First-principles data

With r2SCAN+rVV10, we obtain for a substrate-free ZrO$_2$ film with a thickness of 6 cation layers, cut parallel to the (100) plane of the polar Pca21 crystal (polar axis ∥ c, 1 O removed and 1 NH put in instead at each surface of a 26 Å² cell) (remark: not checked against measurements) a surface stress along the cell's 5.06 Å edge (positive if tensile) of -0.23 N/m, a surface stress perpendicular to the cell's 5.06 Å edge (positive if tensile) of 0.08 N/m and a magnitude of the shear surface stress along the cell's 5.06 Å edge of 5.25 N/m.
With r2SCAN+rVV10, we obtain for a substrate-free Hf$_{0.5}$Zr$_{0.5}$O$_2$ film with a thickness of 8 cation layers, cut parallel to the (110) plane of the polar Pca21 crystal (polarization along the c axis, alternating Hf/Zr layers, bare surfaces) (remark: not checked against measurements) a surface stress along the cell's 5.06 Å edge (positive if tensile) of -2.60 N/m, a surface stress perpendicular to the cell's 5.06 Å edge (positive if tensile) of 0.74 N/m and a magnitude of the shear surface stress along the cell's 5.06 Å edge of 0.01 N/m.